Calculations on Gd_Ba in cubic barium stannate (dopant: Gd, 25%) with optB86b-vdW+U (remark: doubtful) yield a cell spin magnetic moment of 6.959 Bohr magnetons and a max. atomic spin moment ms of 6.852 Bohr magnetons.

In the lab, bulk RuO2 (rutile, P42/mnm) shows a band gap of 0 eV (metallic, no gap). With HSE06, we obtain for the (110) surface of RuO2 [P42/mnm] (12.6 Å film) a calculated band gap of 0.0 eV.

With B1WC, we obtain for Al_Ga in tetragonal magnesium gallium tin arsenide MgGa2SnAs4 [I-42m] (1/8 substitution) a calculated largest spacing between adjacent energy levels near the Fermi level of 1.181 eV and a calculated gap between the highest occupied and lowest unoccupied levels of 1.181 eV.

Calculations on the (010) surface of monoclinic intermetallic Ca2Cu2Sn [C2/c] (film thickness 5.6 Å) with HSE06 (remark: doubtful: it includes the strain energy of another functional's geometry) yield a specific surface energy of 0.8 J/m2.

Calculations on monoclinic hafnium titanium vanadium selenide HfTiVSe6 [Cm] with rVV10 yield a magnetic moment per atom of 0.1 μB/atom.

With LAK, we obtain for rhombohedral titanium gallium oxide TiGaO3 [R3c] a magnetic moment per atom of 0.2 μB/atom.

Calculations on a thin film exposing the (001) face of intermetallic SrMgZn (~8 Å thick, indexed on the ordered crystal's axes) with HSE06 yield a calculated band gap of 0.0 eV.

With BEEF-vdW, we obtain for Sb_Si (9-fold site) in trigonal niobium molybdenum silicide NbMoSi [P31m] (1/9 substitution) a density of states N(E) averaged over approximately EF ± 0.4 eV of 0.429 states/eV per atom.

With PET-MAD-S 1.6 (machine-learned potential), we obtain for neutral Va_In (site 2 of 2) in tetragonal gold indium bismuth antimonide Au2In2BiSb [P-4m2] (24-atom cell, μi = μi(pure element)) a formation enthalpy of 0.9 eV.

Calculations on a neutral Mo vacancy (site 1 of 2) in Mo2Ir5Pt [Amm2] (32-atom cell) with PBEsol yield a density of states N(E) averaged over approximately EF ± 0.4 eV of 0.647 states/eV per atom.

With HSE12, we obtain for neutral Va_Si (site 3 of 7) in monoclinic PdNi7GeSi7 [Pm] (calculated in a cell of 32 atoms) a density of states N(E) averaged over approximately EF ± 0.4 eV of 0.201 states/eV per atom.

Calculations on tetragonal intermetallic Sc2Rh4TlAl [P4/mmm] with PBEsol+DMFT yield a largest long-lived d-shell local moment in the paramagnetic state of 0.028 Bohr magnetons, a largest instantaneous d-shell magnetic moment of 1.164 Bohr magnetons and a quasi-particle mass in units of the bare band mass of 1.061.